First-principles data

We ran DFT (LDA) on InAgAuSn [I-4m2, No. 119] (remark: doubtful) and found that its Fermi-surface average of vF is 9.497 10⁵ m/s. When MoV3S5Se3 [P3m1, No. 156] (fixed W3MoS5Se3 cell) is calculated with optB86b-vdW, the density of states within about 0.4 eV of the Fermi energy is 0.392 states/eV per atom, the spin polarization near EF is -15.61 % and the maximum atom-resolved spin moment is 0.778 μ_B. When Zr3ScGe2 [P-4m2, No. 115] is calculated with MACE-MPA-0 (machine-learned potential), the polycrystalline shear modulus in the Voigt-Reuss-Hill approximation is 61.06 GPa, the modulus of elasticity (Hill average) is 151.3 GPa, the C11 is 144.6 GPa, the C12 is 76.86 GPa, the C13 is 58.26 GPa and the C33 is 194.9 GPa. We ran DFT-PBEsol on Zr2P2TeSe [Imm2, No. 44] and found that its B0 is 110 GPa.